Simulation summary

UBN [Cmcm]; r2SCAN+SOC; calculated Eg 0.00 eV